| formula | space group | case | experiment | method | remark | result |
|---|---|---|---|---|---|---|
| hexagonal diamond Si | - | - | Si (Fd-3m): bulk modulus 97.8 GPa | PW91 | - | bulk modulus B 89 GPa |
| Sn2ZnCuO6 | R3 | at 8 GPa | - | HSE06 | - | magnetic moment per atom 0.10 μ_B/atom |
| Ti4Nb4C5 | Cm | +2.4% biaxial strain in the (001) plane | - | PET-OMat-S (machine-learned potential) | - | V/N 13.4 A^3/atom |
| ordered KTa0.5Nb0.5O3 | P4/mmm | - | - | LDA | - | formation enthalpy -3.09 eV per atom |
| RuLaBa2O6 | C2/m | at 5 GPa | - | HSE06@PBE | - | magnetic moment per atom 0.30 μ_B/atom |
| PdAu | I4/mmm | - | - | PBEsol | doubtful: it includes the strain energy of another functional's geometry | formation enthalpy -0.05 eV per atom |
| PbSiGe2 | P3m1 | +2.4% shear strain between [11-20] and [1-100] | - | PBEsol | - | mean NN distance 2.489 Å; minimum first-shell distance around Ge 2.413 Å; maximum first-shell bond length around germanium 2.724 Å |
| SnVSe4 | P-3m1 | [11-20] axis strained uniaxially by -2% | - | PBE+D3(BJ) | - | ⟨ε⊥⟩ 0.578 % |
| Ru2NbTi | P4/mmm | - | - | revPBE | - | calculated E_gap 0.00 eV |
| Co2Cu3 | R-3m | -0.5% biaxial strain in the (0001) plane | - | PBE | - | lattice constant a 2.498 Å; lattice constant c 31.81 Å; density ρ 8.939 g/cm³; mean NN distance 2.498 Å; minimum first-shell distance around Cu 2.498 Å; maximum first-shell bond length around copper 2.584 Å |
| AlTb3 | Pm-3m | [111] axis strained uniaxially by +1% | - | SevenNet-0 (machine-learned potential) | - | strain energy 0.285 meV/atom; applied uniaxial stress (σ > 0 for tension) 0.333 GPa |
| LuLaRb2S4 | C2/m | - | - | MACE-MPA-0 (machine-learned potential) | - | bulk modulus B 38 GPa |
| MgLa2TiO6 | P21/c | +3% uniaxial strain along [100] | - | MACE-MPA-0+D3(BJ) (machine-learned potential) | - | strain energy 7.594 meV/atom; applied uniaxial stress (σ > 0 for tension) 6.762 GPa |
| BaP2 | P6/mmm | - | - | PBE | - | V/N 24.8 A^3/atom |
| CsNiRhF6 | Imma | - | - | r2SCAN | - | magnetic moment per atom 0.00 μ_B/atom |
| Ti4BNS2 | P-3m1 | - | - | PET-OMat-S (machine-learned potential) | - | lowest zone-center optical phonon frequency (negative if imaginary) 142.2 cm⁻¹ |
| K2ZrO3 | Pnma | - | - | PBEsol | - | hole eff. mass (directional harmonic avg.) 2.320 mₑ |
| CdZn3O4 | P3m1 | +0.75% biaxial strain in the (0001) plane | - | PBEsol | - | V/N 12.9 A^3/atom |
| InCuTe2 | R3m | - | InCuTe2 (I-42d): formation enthalpy -107.1 kJ/mol | PBE | - | formation enthalpy -0.17 eV per atom |
| ordered In0.75Ga0.25As0.5Sb0.5 | Cm | (010) in-plane biaxial strain of +1.2% | - | r2SCAN | - | strain energy 2.837 meV/atom; direction-averaged in-plane stress σip (positive for tension) 1.259 GPa |
| TiZr4N5 | Immm | - | - | PBEsol | - | average DOS within approximately ±0.2 eV of the Fermi level 0.347 states/eV per atom |
| YBi2Pb | P4/mmm | - | - | PET-OMat-S (machine-learned potential) | - | lowest zone-center optical phonon frequency (negative if imaginary) 46.03 cm⁻¹ |
| MnCoAgGe | F-43m | - | - | PBEsol | - | V/N 13.5 A^3/atom |
| H4GaNF4 | I4/mcm | - | - | PBE0 | - | calculated minimum vertical band gap 8.232 eV |
| ReMoW2S8 | Cm | - | - | PBE+D3(BJ) | - | minimum first-shell distance around Mo 2.401 Å; maximum first-shell bond length around molybdenum 2.407 Å |
| AlNiZr | P-62m | (0001) in-plane biaxial strain of -1.5% | - | PBEsol | - | average DOS within approximately ±0.2 eV of the Fermi level 0.588 states/eV per atom; direction-averaged in-plane stress σip (positive for tension) -0.806 GPa |
| TaTiSr2O6 | P4/mmm | - | - | SevenNet-0 (machine-learned potential) | - | V/N 13.0 A^3/atom |
| Au2Mn | I4/mmm | at 5 GPa | Au2Mn (body-centred tetragonal, I4/mmm) at ambient pressure: a = 3.363 Å (powder, Debye-Scherrer X-ray diffraction), density 15.33 g/cm³ (powder, Debye-Scherrer X-ray diffraction) | PBE | - | lattice constant a 3.352 Å; lattice constant c 8.693 Å; density ρ 15.26 g/cm³; mean NN distance 2.750 Å; minimum first-shell distance around Mn 2.750 Å; maximum first-shell bond length around manganese 2.952 Å |
| ordered Hf0.25Ti0.75 | Imm2 | [100] axis strained uniaxially by +2.4% | - | vdW-DF2 | - | calculated E_gap 0.00 eV |
| cubic SrF2 | Fm-3m | - | - | LDA | - | calculated minimum vertical band gap 6.777 eV |
| Hf3Si3N8 | C2 | - | - | PBEsol | - | electron effective mass 0.62 mₑ |
| half-Heusler BiPdY | F-43m | - | - | PET-OMat-S (machine-learned potential) | - | polycrystalline longitudinal sound velocity 3.762 km s⁻¹; aggregate shear-wave velocity VS 2.098 km s⁻¹; θD from elastic constants 236.4 K |